First-principles data

formula, space group, case, theory, result, measured
Mo-Ni-Zn compound MoNi₂Zn, "P4/mmm, tetragonal", -, r2SCAN, unit cell dimension a 2.631 Å; lattice constant c 7.066 Å; density 9.463 g/cm3; mean distance to the closest neighbouring atom 2.535 Å; smallest interatomic separation 2.504 Å, -
mercury molybdenum oxide (Hg₂Mo₂O₇), "P1̄, triclinic", -, r2SCAN, unit cell dimension a 7.075 Å; b-axis length 7.172 Å; lattice constant c 8.172 Å, -
β-PdCu, -, "Re_Pd, substitution level 1/16", r2SCAN, unit cell dimension a 2.977 Å; average bond length at the dopant site (8 nearest neighbors) 2.572 Å; volume change per atom -0.253 %, -
La₂BiSbTe₂, "P4̄m2, tetragonal", "Mn_Bi, substitution level 1/4", r2SCAN, unit cell dimension a 4.443 Å; lattice constant c 9.739 Å; average bond length at the dopant site (8 nearest neighbors) 3.275 Å; volume change per atom -0.848 %, -
hafnium niobium nickel germanide (HfNbNiGe₂), "C2/m, monoclinic", "Pt_Ni, substitution level 1/6", r2SCAN, unit cell dimension a 9.697 Å; b-axis length 3.927 Å; lattice constant c 9.486 Å; average bond length at the dopant site (4 nearest neighbors) 2.463 Å; volume change per atom 1.546 %, -
6R-tantalum(IV) sulfide, "R3m, rhombohedral", "Bi_S (site 4 of 4), substitution level 1/16", r2SCAN+D3(BJ), unit cell dimension a 3.339 Å; lattice constant c 36.52 Å; average bond length at the dopant site (3 nearest neighbors) 2.964 Å; volume change per atom 1.906 %, -
ordered In₀.₅Ga₀.₂₅Al₀.₂₅Sb, "P4̄m2, tetragonal", -, r2SCAN, unit cell dimension a 4.490 Å; lattice constant c 25.43 Å, -
gamma-TiAl, P4/mmm, "As substituting for Al, 12.5% As", r2SCAN, unit cell dimension a 2.815 Å; lattice constant c 4.014 Å; average bond length at the dopant site (12 nearest neighbors) 2.824 Å; volume change per atom -0.928 %, -
iron silver fluoride (FeAg₃F₇), "Cm, monoclinic", "Pd_Ag (7-fold site), substitution level 1/9", r2SCAN, unit cell dimension a 7.952 Å; b-axis length 7.113 Å; lattice constant c 6.311 Å; average bond length at the dopant site (7 nearest neighbors) 2.370 Å; volume change per atom 0.808 %, -
silver mercury thallium sulfide (AgHg₂TlS₄), "I4̄2m, tetragonal", "Cu_Ag, substitution level 1/4", r2SCAN, unit cell dimension a 5.887 Å; lattice constant c 11.74 Å; average bond length at the dopant site (4 nearest neighbors) 2.318 Å; volume change per atom -1.775 %, -
ordered Hf₀.₂₅Zr₀.₇₅S₀.₇₅Se₁.₂₅, "Cm, monoclinic", "Y_Zr (next to 2 S and 4 Se), substitution level 1/6", r2SCAN+D3(BJ), unit cell dimension a 24.96 Å; b-axis length 3.755 Å; lattice constant c 6.520 Å; average bond length at the dopant site (6 nearest neighbors) 2.754 Å; volume change per atom 0.617 %, -
ordered In₁.₅Ga₁.₅NAs₂, "Cm, monoclinic", "O_N, substitution level 1/6", r2SCAN, unit cell dimension a 6.763 Å; b-axis length 11.75 Å; lattice constant c 6.706 Å; ⟨d_NN⟩ at the dopant site 1.984 Å; volume change per atom 0.748 %, -
CaGa4, I4/mmm, -, r2SCAN, unit cell dimension a 4.318 Å, "a = 4.365, c = 10.65 Å (BaAl4 type)"
potassium manganese hydride (K₂MnH₆), "Fm3̄m, cubic", -, r2SCAN, unit cell dimension a 8.139 Å, -
magnesium aluminum telluride (MgAl₂Te₄), "C2, monoclinic", -, HSE06, unit cell dimension a 8.815 Å; b-axis length 11.79 Å; lattice constant c 6.233 Å; density 4.266 g/cm3; mean distance to the closest neighbouring atom 2.655 Å; average distance between Al and its 4 nearest neighbours 2.630 Å, -
Ba₂GeAs₂, "P2₁/c, monoclinic", "Sb_Ge, substitution level 1/8", r2SCAN, unit cell dimension a 8.808 Å; b-axis length 9.799 Å; lattice constant c 7.742 Å; average bond length at the dopant site (3 nearest neighbors) 2.650 Å; volume change per atom 0.850 %, -
D022 niobium trialuminide, -, "Hg_Al (site 2 of 2), substitution level 1/27", r2SCAN, unit cell dimension a 3.839 Å; lattice constant c 8.645 Å; average bond length at the dopant site (12 nearest neighbors) 2.861 Å; volume change per atom 1.007 %, -
MgNiP, P63/mmc, "S substituting for P, 1 in 8", r2SCAN, unit cell dimension a 3.730 Å; lattice constant c 7.385 Å; average bond length at the dopant site (3 nearest neighbors) 2.168 Å; volume change per atom -0.124 %, -
BaZrGeO₅, "C2/c, monoclinic", "Sb_Ge, substitution level 1/4", HSE06, unit cell dimension a 7.271 Å; b-axis length 9.608 Å; lattice constant c 7.758 Å; average bond length at the dopant site (4 nearest neighbors) 1.986 Å; volume change per atom 2.733 %, -
calcium copper oxide (CaCu₂O₄), "I4₁/a, tetragonal", "Mg_Ca, substitution level 1/4", r2SCAN, unit cell dimension a 5.629 Å; lattice constant c 9.398 Å; average bond length at the dopant site (8 nearest neighbors) 2.304 Å; volume change per atom -3.318 %, -
RbKMg2Bi2, P4mm, "Cs substituting for K, 1 in 4", r2SCAN, unit cell dimension a 4.955 Å; lattice constant c 8.713 Å; average bond length at the dopant site (9 nearest neighbors) 3.917 Å; volume change per atom 2.043 %, -
rhombohedral chromium trichloride, -, -, r2SCAN+rVV10, unit cell dimension a 5.950 Å; lattice constant c 17.15 Å, "a = 5.942, c = 17.333 Å (BiI3 type, 225 K)"
Nb-Pd compound NbPd₂, "Immm, orthorhombic", "W_Nb, doped with 20% tungsten", r2SCAN, unit cell dimension a 2.813 Å; b-axis length 3.933 Å; lattice constant c 8.364 Å; average bond length at the dopant site (12 nearest neighbors) 2.773 Å; volume change per atom -1.017 %, -
SrNbNO₂, "Ima2, orthorhombic", "S_N, substitution level 1/6", r2SCAN, unit cell dimension a 8.020 Å; b-axis length 5.859 Å; lattice constant c 5.933 Å; ⟨d_NN⟩ at the dopant site 2.433 Å; volume change per atom 3.613 %, -